First-principles data

Task: estimate the LAK on r²SCAN geometries result for an O atom (bonded to 1 In, 1 Ga and 1 Zn; 2.68 Å from the defect) at an O vacancy holding two H (charge 0; as two H on metals; the missing O was bonded to 3 In and 1 Zn; nearest metals Zn at 1.9 Å, In at 2.2 Å, In at 2.2 Å, In at 2.3 Å and Ga at 3.1 Å) in amorphous InGaZnO4 (cooled at 3 K/ps) (remark: such values missed their lab check; a learned potential made the glass).
Answer: quadrupole coupling C_Q of ¹⁷O 4.66 MHz